First-principles data

Crystal  Space group  System  Theory  Theoretical band gap [eV]  measured
orthorhombic Al5InP6  No. 21  biaxial ε∥ = -1.5%, (001) plane  DFT (LDA)  1.41  -
monoclinic In5N2P2Sb  No. 5  -  GAM  0.00  -
orthorhombic BN (boron nitride)  No. 42  -  DD-r²SCANH  5.95  BN (phase not stated): band gap 6.4 eV (300 K, indirect)
monoclinic HfS4Se2Sn2  No. 8  -  CAM-B3LYP  3.83  -
orthorhombic AgTa3  No. 65  pressure: 8 GPa  TPSS  0.00  -
tetragonal BaHgKSb  No. 129  -  DFT-HSE06  1.24  -
monoclinic In2Ni3Te2  No. 12  -  DFT-r2SCAN  0.00  -
Zr5Se6Te4  P-3m1  -  HISS  0.00  -
rhombohedral Cd3Hg2SSe4  No. 160  under uniaxial strain of -1% in the [0001] direction  DFT-HSE06  0.60  -
BaRu3Ni2  P6/mmm  -  DFT-r2SCAN  0.00  -
tetragonal MoNi8V  No. 83  under uniaxial strain of -0.8% in the [100] direction  AM05  0.00  -
orthorhombic As3Ga2In  No. 36  -  DFT-HSE06  0.87  -
trigonal SnSr2Te3  No. 164  using the Ca2SnTe3 cell parameters  DFT (LDA)  0.87  -
orthorhombic AuNaS  No. 63  -  DFT-PBEsol  1.95  -
orthorhombic BeHgTe5Zn3  No. 44  -  SCAN+rVV10  1.16  -
orthorhombic As2GeS2Te2  No. 25  pressure: 0.5 GPa  DFT-r2SCAN  0.00  -